First-principles data

| Crystal | Space group | Case | Theory | Result |
|---|---|---|---|---|
| strontium gold arsenide (SrAu2As2) | I4/mmm | - | BLYP | electronic DOS in a window of about ±0.2 eV centered on the Fermi energy 0.401 states/eV per atom |
| strontium copper oxide (SrCu2O3) | Cmmm | 5 GPa | DFT (PBEsol) | (V − V_0)/V_0 -5.093 % |